Computed values

HfSi2 (Cmcm), antisite mixing between the sublattices, LRO parameter 0.76, ordered = 1, random = 0
functional: LDA on PBEsol geometries
remark: the lattice partly rebuilt itself on relaxing
electronic density of states at the Fermi energy, N(E_F): 0.33 states/(eV atom)
ΔE per atom with respect to the ideal crystal: 0.227 eV/atom

gaseous Si(OH)(OEt)3, name: triethoxy(hydroxy)silane
functional: binary-encounter-Bethe (BEB) theory on Hartree-Fock orbitals with an ωB97M-V threshold
remark: not checked against measurements
Maxwell-averaged electron ionisation rate coefficient ⟨σv⟩ at T_e = 2 eV: 2.3e-16 m³/s
Maxwell-averaged electron ionisation rate coefficient ⟨σv⟩ at T_e = 3 eV: 2.5e-15 m³/s
Maxwell-averaged electron ionisation rate coefficient ⟨σv⟩ at T_e = 5 eV: 2.1e-14 m³/s
Maxwell-averaged electron ionisation rate coefficient ⟨σv⟩ at T_e = 10 eV: 1.3e-13 m³/s